Calculated properties

At the one-shot HSE06 on r²SCAN+rVV10 orbitals and geometries level, a slab model of the antipolar orthorhombic Pbca ZrO2 (211) surface (free-standing, 5 cation layers) (Miller indices referred to a 10.1 × 5.3 × 5.1 Å cell, under +1.5% biaxial strain, clean surfaces) (remark: not checked against measurements) shows a surface energy (mean of both faces, relative to the equally strained crystal) of 1.21 J/m², an energy relative to the bulk monoclinic (P21/c) phase without strain of 429.8 meV per cation and an energy of the equally strained crystal that it was cut from relative to the bulk monoclinic (P21/c) phase without strain of 75.3 meV per cation. According to LDA on r²SCAN+rVV10 geometries, a vacuum-separated Hf0.5Zr0.5O2 (110) slab containing 6 cation planes and constructed from the tetragonal structure (space group P42/nmc) (indexing cell: 3.6 × 3.6 × 5.2 Å, cation order: alternating Hf/Zr planes, HCl coverage: 1 per 26 Å² cell on each face) (remark: not checked against measurements; it may have no barrier to the lower form; only metastable) has a surface energy (mean of both faces, relative to the crystal and free HCl at 0 K) of 0.78 J/m², an energy relative to the bulk monoclinic (P21/c) phase and free HCl at 0 K of 297.4 meV per cation and an energy change from the bare film (per HCl taken up, negative if favorable) of -2.306 eV. At the one-shot HSE06 on r²SCAN+rVV10 orbitals and geometries level, a slab model of the antipolar orthorhombic Pbca HfO2 (010) surface (free-standing, 6 cation layers) (Miller indices referred to a 10.0 × 5.2 × 5.0 Å cell, under +3% biaxial strain, clean surfaces) (remark: not checked against measurements) shows a surface energy (mean of both faces, relative to the equally strained crystal) of 1.36 J/m², an energy relative to the bulk monoclinic (P21/c) phase without strain of 507.9 meV per cation and an energy of the equally strained crystal that it was cut from relative to the bulk monoclinic (P21/c) phase without strain of 130.9 meV per cation.